Task: estimate the r2SCAN result for LiMgHf2B6 (R3m).
Answer: compression modulus 109 GPa

Q: What does r2SCAN give for La2YO3 (P-3m1)?
A: The compression modulus is 135 GPa.

Q: What does r2SCAN+rVV10 give for LaHI₂ (P6₃/mmc)?
A: The compression modulus is 23 GPa.

Q: What does r2SCAN give for Ca3Nb4O12Cl2 (C2/c)?
A: The compression modulus is 71 GPa.

Q: What does r2SCAN give for Gd2Mo3O12 (Pba2)?
A: The compression modulus is 43 GPa.

Task: estimate the r2SCAN result for Al₃CrVSiO₁₂ (P1̄).
Answer: compression modulus 114 GPa

Q: What does r2SCAN give for double perovskite La₂MgSnO₆?
A: The compression modulus is 146 GPa.

Task: estimate the r2SCAN+rVV10 result for CaO₃ (Aea2).
Answer: compression modulus 85 GPa

Q: What does r2SCAN give for KLaF4 (Pnma)?
A: The compression modulus is 60 GPa.

Q: What does r2SCAN give for Hg3Bi (P4/mmm)?
A: The compression modulus is 29 GPa.

Q: What does r2SCAN give for Zr₁₆Co₂As₁₇ (R3̄m)?
A: The compression modulus is 130 GPa.

Task: estimate the r2SCAN+rVV10 result for SbPS3 (P21/c).
Answer: compression modulus 20 GPa

Task: estimate the r2SCAN result for V₃MoC₃ (I4̄3m).
Answer: compression modulus 257 GPa

Task: estimate the r2SCAN result for GdSn₂NbV₈O₂₈ (P1̄).
Answer: compression modulus 18 GPa

Q: What does r2SCAN+rVV10 give for Mg₂Hg₈SeS₉ (C2)?
A: The compression modulus is 34 GPa.

Task: estimate the r2SCAN result for half-Heusler HfPdSn.
Answer: compression modulus 135 GPa